Q: What does DFT-PBE give for L11 CoPt (spins alternating (10-11) planes)?
A: The net magnetization is 0.0 μB per atom.
In experiments on CoPt (CuAu type, P4/mmm), the saturation moment per atom is 1 μB (0 K, ordered state).

Q: What does DFT (LDA) give for ordered Ga<sub>0.5</sub>Al<sub>0.5</sub>As<sub>0.5</sub>Sb<sub>0.5</sub> in P3m1 (+1% biaxial strain in the (0001) plane) (remark: doubtful: the gap is so narrow that the bands may be inverted)?
A: The electron effective mass m* is 0.14 m_0.

Q: What does DFT-PBE give for 2H delafossite CuAlO<sub>2</sub>?
A: The theoretical energy band gap is 2.0 eV.

Q: What does DFT (LDA) give for GaAl<sub>6</sub>N<sub>7</sub> in R3m (+3% biaxial strain in the (0001) plane, other dimensions held)?
A: The electron effective mass m* is 0.38 m_0.

Task: estimate the PBE+D3(BJ) result for HfPtS4 in P2/m (+2% biaxial strain in the (100) plane).
Answer: largest S–ligand distance in the first coordination shell 2.557 angstrom and out-of-plane strain normal to (100) -1.791 %

Task: estimate the DFT-PBEsol result for ordered AlP<sub>0.5</sub>As<sub>0.5</sub> in R3m (+3.6% biaxial strain in the (0001) plane, other dimensions held).
Answer: lowest zone-center optical phonon frequency (negative if imaginary) 91.39 1/cm and mean clamped-ion dielectric constant 9.258

Task: estimate the DFT-PBE result for FeMoPBi in P3m1 (+3.38% shear strain between [0001] and [1-100]).
Answer: DOS at the Fermi level 1.065 states/eV per atom, Fermi-surface average of v<sub>F</sub> 2.162 10⁵ m/s, spin polarization around the Fermi energy -45.26 % and maximum atom-resolved spin moment 1.190 μ_B

Q: What does vdW-DF2 give for HfTi<sub>2</sub>SiO<sub>8</sub> in Pm?
A: The cell volume per atom is 11 A^3/atom.